First-principles data

At the optB88-vdW//rev-vdW-DF2 level, surface step Hf(N(CH3)2)4(NH2)* → Hf(N(CH3)2)4* + NH2*, HfN(100), Hf/N termination (remark: the same calculation in rev-vdW-DF2 missed its lab check) shows a reaction barrier measured from the adsorbed reactant of 1.02 eV. According to rev-vdW-DF2, the H-transfer step from adsorbed CH2CH(CH2)O to the Pt(111) surface, CH2CH(CH2)O* → CH2CH(CH)O* + H* (remark: this method missed its lab check) has a reaction barrier measured from the adsorbed reactant of 1.06 eV. According to rev-vdW-DF2, C–O bond scission in CO* to give C* + O* on the Ir(111) surface precovered with 7.8 CO/nm² (cell cross-section 1.03 nm^2) (remark: this method missed its lab check on clean surfaces' barriers; the layer rearranges into a higher form than its reference, and a lower one may exist) has a reaction barrier measured from the adsorbed reactant of 3.30 eV, a reverse activation barrier from the separately adsorbed products of 1.89 eV, a transition-state level on the energy profile, with the gas-phase reactant as zero of 1.66 eV and a ΔΔE_TS (covered − clean, each vs. gas phase) of 0.72 eV. At the RPBE//rev-vdW-DF2 level, the reaction cyclo[CH2CH2CH2CHCHCH]* → chd* + H* on Si-terminated hexagonal MoSi2(10-11) (chd: 1,3-cyclohexadiene) shows a reaction barrier measured from the adsorbed reactant of 1.17 eV. According to r²SCAN+rVV10//rev-vdW-DF2, adsorbed Al(C2H5)I2 → adsorbed Al(C2H5)I + adsorbed I on θ-CuAl2(101) with Al/Cu termination (remark: the same calculation in rev-vdW-DF2 missed its lab check; the top lies below the separated reactants or products) has a reaction barrier measured from the adsorbed reactant of -0.01 eV and a transition-state level on the energy profile, with the gas-phase reactant as zero of -2.10 eV. At the r²SCAN+rVV10//rev-vdW-DF2 level, *CH3O → *CH3 + *O on Mo5Si3(110) (Si-terminated) (remark: the same calculation in rev-vdW-DF2 missed its lab check) shows a reaction barrier measured from the adsorbed reactant of 1.25 eV. At the rev-vdW-DF2 level, the elementary step Al(hfac)* → Al* + hfac* on the Cu(111) surface (hfac: hexafluoroacetylacetonate) (remark: this method missed its lab check; the top lies below the separated reactants or products) shows a reaction barrier measured from the adsorbed reactant of 2.08 eV. At the r²SCAN+rVV10//rev-vdW-DF2 level, the reaction Al(N(CH3)2)3* → Al(N(CH3)2)2* + N(CH3)2* on Al-terminated RuAl(100) precovered with 14.9 Al per nm² (cell cross-section 1.61 nm^2) (remark: the same calculation in rev-vdW-DF2 missed its lab check on clean surfaces' barriers; the surface itself rearranges; the layer is metastable) shows a reaction barrier measured from the adsorbed reactant of 0.86 eV.